Within r2SCAN meta-GGA, ScPt4ZnGa2 [P4/mmm, tetragonal] is found to have a states at Fermi level with spin-orbit coupling of 0.26 per eV per atom.